formula; symmetry; theory; result
Ac5W2O12; P1; r2SCAN+U; magnetization M 0.0 μB/atom
As1 Ni5 Sn1; P4/mmm; r²SCAN; "CIELAB lightness L* 80; color coordinate a* -1; b* (CIELAB color) 12; metric chroma C*ab 12"
F6 Fe1 Mg2; P4₂/mnm; r2SCAN+U shifted to the HSE06 gap; "direct absorption edge (α = 1 μm⁻¹) 7.60 eV; calculated absorption edge offset above Eg 3.26 eV; direct absorption edge (α = 10 μm⁻¹) 8.59 eV; α at 589 nm (direct transitions only) 0.00 per μm; maximum theoretical PV efficiency for a 0.5-micrometer-thick absorber (direct absorption only) 0.0 %"
Ac1 O6 Ru1 Sn1; P3̄1c; r²SCAN; "per-atom electron population of the occupied Ac(6d) states 0.9; DOS-weighted average of E − E_VBM over occupied Ac 6d states -3.13 eV; per-atom electron population of the occupied Ac(5f) states 0.4; DOS-weighted average of E − E_VBM over occupied Ac 5f states -2.56 eV; per-atom electron population of the occupied Sn(5s) states 0.6; DOS-weighted average of E − E_VBM over occupied Sn 5s states -6.33 eV"
Nb5SnB2; I4/mcm; r²SCAN; mean atomic volume 15 A^3/atom
Cu1 K1 Lu2 S4; Cmcm; r2SCAN shifted to the HSE06 gap; "long-wavelength limit of the optical refractive index n∞ 2.38; electronic contribution to the dielectric constant 5.66; refractive index at 589 nm 2.52; zero-frequency electronic birefringence Δn(0) 0.114; optical birefringence at 589 nm 0.141; direct absorption edge (α = 1 μm⁻¹) 2.46 eV"
Hf1 P1 Rh1; Pnma; r²SCAN; "optical reflectivity R at 450 nm 49 %; optical reflectivity R at 550 nm 54 %; optical reflectivity R at 633 nm 54 %; optical reflectivity R at 650 nm 54 %"
Al2 Cu9 Ge1; P4/mmm; r²SCAN; "absorptive part of the interband relative permittivity at 0.5 eV 72; absorptive part of the interband relative permittivity at 0.75 eV 29; absorptive part of the interband relative permittivity at 1 eV 18; absorptive part of the interband relative permittivity at 1.25 eV 11; absorptive part of the interband relative permittivity at 1.5 eV 9.0; absorptive part of the interband relative permittivity at 2 eV 6.5"
Pt1 Ti1 Zr2; P4/mmm; r²SCAN; "spectral width of the hyperbolic regime 0.00 eV; mean ε2 over 800–2500 nm (interband only, no Drude term) 45"
C4H6O2S4; P-1; r2SCAN+rVV10; "effective mass of holes at an angle of 17° to [101] 2.0 m_0; effective mass of holes at an angle of 22° to [111̄] 2.3 m_0; effective mass of holes at an angle of 19° to [11̄1̄] 8.8 m_0"
F6 Ga1 Li1 Mg1; P4₂nm; HSE06; "calculated minimum vertical gap between the valence and conduction bands 8.76 eV; calculated band gap with SOC 8.76 eV"
Ga2 Pt1 Sc3; P4/mmm; r²SCAN; "CIELAB lightness L* 79; color coordinate a* 1; b* (CIELAB color) 5; metric chroma C*ab 5"